DFT results

Sc6ReO12 in R-3
functional: DFT-r2SCAN
theoretical band-gap energy: 0.45 eV

Ti3Sn7O20 in Cmmm, gap: own, wavelength: 633, height: 127
functional: r²SCAN, with independent particles
highest principal refractive index n_max (633 nm): 2.37

TiNb2C3 in C2/m
functional: DFT-r2SCAN
ρ: 6.85 g/cc
energy above the convex hull of competing phases: -2 meV atom⁻¹
cohesion energy: 7.51 eV per atom
D(EF): 0.31 per eV per atom

Gd3FeO6 in Cmc21
functional: r²SCAN+rVV10, with HSE06's ε∞
wavenumber of the highest vibrational mode at the Brillouin zone center with TO–LO splitting: 677 1/cm
summed width of the hyperbolic frequency windows: 270 1/cm

Hf2Ti2C3 in C2/m
functional: DFT-r2SCAN
heat of formation: -0.96 eV per atom

Sr10Fe10O29 in Pmmm
functional: PBEsol+DMFT at 600 K with no U on the anions, paramagnetic, from the conductivity under 0.5 eV
plasma energy ħω_p from σ1(ω) below 0.5 eV in dynamical mean-field theory: 2.00 eV

Cs2Te5 (130) in Cmcm
functional: DFT-r2SCAN
surface energy γ: 0.15 J m⁻²

Na2Sr2Cd15 (10-14) in R-3m
functional: DFT-r2SCAN
surface energy γ: 0.61 J m⁻²

half-Heusler LiGaSi
functional: DFT-r2SCAN
theoretical band-gap energy: 0.32 eV

ZnGaPS in R3m
functional: HSE06+D3
cell volume per atom: 19.5 Å³ per atom

InGeSe in R-3m
functional: r²SCAN+rVV10, without spin-orbit coupling, over all directions
conduction-band effective mass: 0.07 m_0

kappa-Al2O3
functional: a fit to the RPA's screening (on r²SCAN's bands)
screening wave vector: 1.47 Å⁻¹

Zr2Ni2P3 (100) in C2/m, spin polarization neglected
functional: DFT-r2SCAN
work function φ: 4.71 eV

MgHg2Cd2Te5 (101) in I-4m2
functional: r²SCAN+rVV10
surface energy γ: 0.39 J m⁻²

orthorhombic perovskite ErAlO3
functional: DFT-r2SCAN
ρ: 8.05 g/cc
energy above the convex hull of competing phases: -2 meV atom⁻¹

Fe2Pt5 (31-2) in C2/c
functional: DFT-r2SCAN
surface energy γ: 1.78 J m⁻²

LaPt2B2C in I4/mmm, (110) surface
functional: DFT-r2SCAN
surface energy γ: 1.39 J m⁻²

Sr4PdCu3 in P-6m2
functional: DFT-r2SCAN
ρ: 4.23 g/cc
energy above the convex hull of competing phases: 6 meV atom⁻¹
cohesion energy: 3.08 eV per atom
D(EF): 0.54 per eV per atom

TiO(SO4) in Pnma
functional: DFT-r2SCAN
magnetization M: 0.00 μB/atom

Cu2HfIn in Fm-3m
functional: DFT-r2SCAN
cell volume per atom: 16.0 Å³ per atom

Sm2TlH2 in I4/mmm
functional: DFT-r2SCAN
ρ: 8.95 g/cc
energy above the convex hull of competing phases: -40 meV atom⁻¹
D(EF): 0.26 per eV per atom

RuBe4 (110) in I4/m
functional: DFT-r2SCAN
surface energy γ: 1.70 J m⁻²

Zn2GeS4 in I-42m
functional: DFT-HSE06
HSE06 conduction-band complexity factor: 0.9
HSE06 electron effective mass along the lightest direction: 0.30 m_0
largest principal electron effective mass (HSE06): 0.40 m_0
minimum same-k energy spacing from the lowest conduction band to the next near the conduction band minimum in HSE06: 0.72 eV
assured Fermi surface complexity factor for electrons from HSE06: 0.9
assured conduction-band density of states effective mass at the HSE06 level: 0.31 m_0

LaTeI in Pmmn
functional: DFT-r2SCAN
cell volume per atom: 45.5 Å³ per atom